Na3AgS2 [Ibam] | r²SCAN | Fröhlich α (electrons) 1.42 | electron-polaron binding energy Eb 47 meV | electron-polaron mass m_pol 0.54 m0 | average LO phonon energy 33 meV
Rh2(SeO3)3 [P6_3/m] | r²SCAN | Fröhlich α (electrons) 1.63 | electron-polaron binding energy Eb 114 meV | electron-polaron mass m_pol 3.9 m0 | average LO phonon energy 68 meV
CuInGeS4 [I-4] | r²SCAN | Fröhlich α (electrons) 0.461 | electron-polaron binding energy Eb 15 meV | electron-polaron mass m_pol 0.26 m0 | hole Fröhlich coupling constant 0.950 | polaron binding energy Ep (holes) 31 meV | effective mass of the hole polaron 1.2 m0
BaLaF5 [P4/mmm] | r²SCAN | Fröhlich α (electrons) 22.1 | hole Fröhlich coupling constant 13.3 | average LO phonon energy 42 meV
SrTb2O4 [Pnma] | r²SCAN | Fröhlich α (electrons) 2.83 | electron-polaron binding energy Eb 177 meV | electron-polaron mass m_pol 1.4 m0 | average LO phonon energy 61 meV
caesium magnesium fluoride [Pm-3m] | r²SCAN | Fröhlich α (electrons) 3.05 | electron-polaron binding energy Eb 165 meV | electron-polaron mass m_pol 0.85 m0 | hole Fröhlich coupling constant 8.19 | average LO phonon energy 52 meV
1T-tin(IV) selenide | r²SCAN+rVV10 and r²SCAN | Fröhlich α (electrons) 0.621 | electron-polaron binding energy Eb 16 meV | electron-polaron mass m_pol 0.38 m0 | average LO phonon energy 25 meV
CdZnSeS [P3m1] | r²SCAN | Fröhlich α (electrons) 0.487 | electron-polaron binding energy Eb 16 meV | electron-polaron mass m_pol 0.16 m0 | hole Fröhlich coupling constant 1.15 | polaron binding energy Ep (holes) 38 meV | effective mass of the hole polaron 1.2 m0